First-principles data

alpha-WP2, +1% (100) biaxial strain by DFT (PBEsol) -> longest distance from P to its first shell of neighbours 2.779 Å, strain normal to the (100) plane -0.576 %
TiVP2 in Imm2 by DFT (PBE) -> longest distance from P to its first shell of neighbours 2.492 Å
Ga2Al2N2AsP in P2, +1.5% (001) biaxial strain by DFT (r2SCAN) -> longest distance from P to its first shell of neighbours 2.325 Å, strain normal to the (001) plane -1.355 %
In2Ga3AlP6 in Cm, +0.8% biaxial strain in the (100) plane by DFT (PBEsol) -> longest distance from P to its first shell of neighbours 2.545 Å, strain normal to the (100) plane -0.515 %
ordered Ta0.25Nb0.75As0.5P0.5 in Pmm2, -3.6% (001) biaxial strain by DFT (r2SCAN) -> longest distance from P to its first shell of neighbours 2.530 Å, strain normal to the (001) plane 3.704 %
B8N7P in Pm, +0.8% axial strain in the [010] direction by DFT (PBEsol) -> longest distance from P to its first shell of neighbours 1.844 Å, mean transverse strain -0.098 %
ordered InP0.4As0.4Sb0.2 in Imm2, -1.5% (001) biaxial strain by DFT (PBE) -> longest distance from P to its first shell of neighbours 2.610 Å, strain normal to the (001) plane 1.566 %
ordered Ga1.5Al1.5NP2 in Cm, -1.6% (010) biaxial strain by DFT (LDA) -> longest distance from P to its first shell of neighbours 2.400 Å, strain normal to the (010) plane 1.305 %
Ga6P2AsSb3 in Pm, -1.6% (001) biaxial strain by DFT (PBEsol) -> longest distance from P to its first shell of neighbours 2.427 Å, strain normal to the (001) plane 0.783 %
ordered ThPSe0.5S0.5 in P2_1/m, P = 3 GPa by DFT (r2SCAN) -> longest distance from P to its first shell of neighbours 3.187 Å, change in volume -2.935 %
Al2AsPO8 in P222 by PBE+D3(BJ) -> longest distance from P to its first shell of neighbours 1.571 Å
MnPTe3 in C2/m, -2% (001) biaxial strain by rev-vdW-DF2 -> longest distance from P to its first shell of neighbours 2.190 Å, strain normal to the (001) plane 2.098 %
TaNbP2 in Imm2, -1% biaxial strain in the (010) plane by DFT (PBEsol) -> longest distance from P to its first shell of neighbours 2.515 Å, strain normal to the (010) plane 0.856 %
GaB5P6 in Cm, +1.5% biaxial strain in the (001) plane by DFT (PBE) -> longest distance from P to its first shell of neighbours 2.261 Å, strain normal to the (001) plane -0.241 %
Ge2NPO in Cc, +3.6% (001) biaxial strain by DFT (PBEsol) -> longest distance from P to its first shell of neighbours 2.324 Å, strain normal to the (001) plane -0.670 %
ordered InP0.75Sb0.25 in Amm2 by DFT (PBE) -> longest distance from P to its first shell of neighbours 2.661 Å
BaPbPI in Pmm2, P = 1.5 GPa by DFT (PBE) -> longest distance from P to its first shell of neighbours 3.036 Å, change in volume -8.028 %
ordered In0.5Al0.5P0.5As0.5 in Pmm2 by DFT (PBE) -> longest distance from P to its first shell of neighbours 2.579 Å
Ge2SbPO in Cm, -0.75% (100) biaxial strain by DFT (PBEsol) -> longest distance from P to its first shell of neighbours 2.372 Å, strain normal to the (100) plane 0.399 %
In2Al2PAs3 in Cm, -0.8% uniaxial strain along [010] by DFT (PBEsol) -> longest distance from P to its first shell of neighbours 2.559 Å, mean transverse strain 0.218 %
Ge3N2P2 in Pm, +2% (001) biaxial strain by DFT (PBE) -> longest distance from P to its first shell of neighbours 2.713 Å, strain normal to the (001) plane -2.058 %
MgAgP in Pnma, +1.5% biaxial strain in the (001) plane by DFT (PBE) -> longest distance from P to its first shell of neighbours 3.036 Å, strain normal to the (001) plane -1.531 %
Ga2NP in Cm, +1% axial strain in the [001] direction by DFT (PBEsol) -> longest distance from P to its first shell of neighbours 2.363 Å, mean transverse strain -0.236 %
ordered Ta0.5Nb0.5As0.25P0.75 in C2, +1% axial strain in the [100] direction by DFT (r2SCAN) -> longest distance from P to its first shell of neighbours 2.588 Å, mean transverse strain -0.226 %